Simulation summary

| compound | symmetry | case | method | result |
|---|---|---|---|---|
| ordered Ge0.25Si0.75O2 | #12 | under biaxial strain of +1% in the (100) plane | PBEsol | static permittivity 11.8 |
| GeSi4C5 | I-4 | - | GFN1-xTB (tight binding) | transverse speed of sound in a polycrystal 6.098 km/s; elastic Debye temperature 891.5 K |
| IrPt | #65 | - | LDA | density of states within about 0.2 eV of the Fermi level 1.226 states/eV per atom; mean Fermi velocity 5.555 10⁵ m/s |
| NaAgCl2 | #123 | - | GW (G0W0 from PBE) | computed smallest direct gap 5.231 eV |
| MgSnZn2O4 | #6 | - | MACE-MPA-0 (machine-learned potential) | shear modulus (Hill average) 19.22 GPa; Young's modulus (Hill average) 53.13 GPa; Poisson's ratio (Hill average) 0.382; longitudinal speed of sound in a polycrystal 4.506 km/s; transverse speed of sound in a polycrystal 1.966 km/s; elastic Debye temperature 273.6 K |
| Co3GaSnS2 | R-3m | - | PBEsol | lattice constant a 5.199 Å; lattice constant c 12.76 Å; density 7.163 g/cm³; mean distance to the nearest neighbour 2.256 Å |
| BaCaTi2O6 | #123 | with the lattice vectors of SrCaTi2O6 | r2SCAN | computed smallest direct gap 2.491 eV |
| HfS2 | - | 2D sheet | PBE | electron affinity 5.11 eV |